Cd2GeTe4 [I-4] by optB88-vdW -> lowest ω<sub>opt</sub>(Γ) (< 0 if imaginary) 41.45 cm-1
ordered BCl<sub>1.5</sub>I<sub>1.5</sub> [Pm, monoclinic] by DFT (LDA) -> electron band mass 2.91 m_e
4H-zinc sulphide, +1.2% strain applied along the [11-20] axis by HSE06+BSE -> refractive index at λ = 589 nm from the Bethe–Salpeter equation 2.565 [expt.: unstrained ZnS (phase not stated): refractive index = 2.35 (nominal, over 0.4-20 um)]
disilicon tritelluride (Si<sub>2</sub>Te<sub>3</sub>) [P-31m, trigonal] by BEEF-vdW -> electronic DOS in a window of about ±0.4 eV centered on the Fermi energy 0.333 states/eV per atom, frequency of the highest optical mode at Γ in the computed cell 471.0 cm-1
tantalum zirconium molybdenum phosphide (Ta<sub>2</sub>ZrMoP<sub>4</sub>) [P3m1, trigonal] by DFT-PBEsol (remark: doubtful) -> intrinsic resistivity at 300 K 56.6 μΩ cm
intermetallic CrRh<sub>2</sub> [Cmcm, orthorhombic] by DFT-PBEsol -> electronic DOS in a window of about ±0.2 eV centered on the Fermi energy 0.866 states/eV per atom, polycrystalline shear modulus in the Voigt-Reuss-Hill approximation 156.1 GPa, VRH-averaged elastic modulus E 398.2 GPa, ν<sub>VRH</sub> 0.276, longitudinal sound speed in the polycrystalline material 6.712 km s⁻¹, aggregate shear-wave velocity V<sub>S</sub> 3.734 km s⁻¹
ordered KI<sub>0.5</sub>Br<sub>1.5</sub> [C2/m, monoclinic] by mBEEF -> electron band mass 1.20 m_e
intermetallic Zr<sub>2</sub>PdCu [P4/mmm, tetragonal] by DFT-PBEsol -> volume per atom 17.4 A^3/atom
ZrGa2Si [P4/mmm], on the lattice of ZrGa2Al by DFT-HSE06 -> calculated E<sub>gap</sub> 0.00 eV
ordered Cd<sub>0.125</sub>Zn<sub>0.875</sub>S<sub>0.625</sub>Se<sub>0.375</sub> [P3m1, trigonal], constrained to the MgZn<sub>7</sub>S<sub>5</sub>Se<sub>3</sub> lattice by DSH -> calculated E<sub>gap</sub> 2.38 eV
lithium lead antimonide (Li<sub>4</sub>PbSb<sub>2</sub>) [R-3m, rhombohedral] by DFT-r2SCAN -> enthalpy of formation -0.56 eV per atom
intermetallic NbVW<sub>2</sub> [Cmmm, orthorhombic] by DFT-r2SCAN -> electronic DOS in a window of about ±0.2 eV centered on the Fermi energy 0.723 states/eV per atom, average v<sub>F</sub> 5.310 10⁵ m/s, unscreened plasma energy averaged over polarisation directions 6.991 eV, directionally averaged resistivity–mean free path product 7.158 10⁻¹⁶ Ω m²
ordered K<sub>0.5</sub>Na<sub>0.5</sub>PbBr<sub>3</sub> [R3, rhombohedral], +1.6% strain applied along the [1-100] axis by LC-ωPBE -> calculated E<sub>gap</sub> 7.93 eV
ordered Zr<sub>0.25</sub>Ti<sub>0.75</sub> [Pm-3m, cubic] by DFT-PBEsol -> volume per atom 18.0 A^3/atom
ordered HgSn<sub>0.5</sub>Ge<sub>0.5</sub>As<sub>2</sub> [I-42m, tetragonal] by MS1 -> electronic DOS in a window of about ±0.4 eV centered on the Fermi energy 0.171 states/eV per atom
SrLaFe2O6 [Fm-3m] by MS-PBEl -> net magnetization 0.72 μB/atom